Simulation summary

formula	symmetry	theory	net spin moment [Bohr magnetons per atom]
FeNaCs2H6	P-3m1	r2SCAN meta-GGA	0.00
RhCoAsO6	P-31c	r2SCAN+U	0.56
K3NaU2S6	C2/m	r2SCAN+rVV10	0.33
PuTl2RbF6	P21/c	r2SCAN meta-GGA	0.50
Np2CeK3O9	Cm	r2SCAN meta-GGA	0.07
NbFeO4	Pnc2	r2SCAN+U	0.00
SnCrTlS4	Pm	r2SCAN+rVV10	0.00
MoF5	Pbcm	r2SCAN+U+rVV10	0.00
NpZnO4	Cmmm	r2SCAN+U	0.00
BiAl2Y6	Immm	r2SCAN meta-GGA	0.00
Os2NaBr8	P-1	r2SCAN+rVV10	0.00
WMn8Ru3	P3m1	r2SCAN meta-GGA	0.00
Zn2Rb3F9	R-3c	r2SCAN meta-GGA	0.14
Co6Y12Ge	Im-3	r2SCAN meta-GGA	0.03
K2Ni2(SO4)3	P213	r2SCAN+U	0.00
TiZr3Mg2C2	P3m1	r2SCAN meta-GGA	0.05